Calculations on Nb on the W site (site 1 of 2) in W4MoC5 (space group No. 187) (1 out of 16) with MACE-MPA-0 (machine-learned potential) yield a substitution energy of -0.03 eV.
Calculations on Ni substituting for Cr in RbMgCrF6 (space group P312) (1 in 6) with PBEsol yield a substitution energy of 3.94 eV.
Calculations on Ga on the Zn site (site 1 of 3) in YbZn11 (space group No. 141) (1 out of 22) with PBEsol yield a substitution energy of 0.18 eV.
Calculations on Ta on the W site in cubic double perovskite barium zinc tungstate (1 out of 4) with r2SCAN (remark: doubtful) yield a substitution energy of -0.28 eV.
Calculations on N on the C site (next to 1 Si) in SnSi4C3Ge2 (space group No. 156) (1 out of 9) with PBEsol yield a substitution energy of -0.58 eV.
Calculations on In on the Ga site (site 5 of 5) in Ga5Al2Sb7 (space group No. 8) (1 out of 15) with HSE06 yield a substitution energy of 0.14 eV.
Calculations on Si on the Ga site in CoGaSn (space group No. 216) (1 out of 8) with PBEsol yield a substitution energy of -0.11 eV.
With PBEsol, we obtain for Fe on the Mn site in MnAl12 (space group No. 204) (1 out of 4) a substitution energy of 0.02 eV.